First-principles data

Calculations on Sc-site Ta (TaSc) in ordered Sc0.125Al0.875N (#8) (alloy with ordered site occupancies) with G0W0 from r2SCAN + r2SCAN relaxation energies (remark: spin-orbit coupling matters here, and is left out; less sure for a partly filled d or f shell; the host's gap may be too narrow; not converged with the cell's size; not checked against measurements) yield a transition level ε(2+/1+) measured from the VBM of 3.90 eV.
With HSE06, we obtain for the Hf vacancy (VHf) in polar orthorhombic HfO2 (#29) (lowest-energy configuration for each charge state) (remark: a doubtful state; not checked against measurements) a transition level ε(2−/4−) measured from the VBM of 2.02 eV.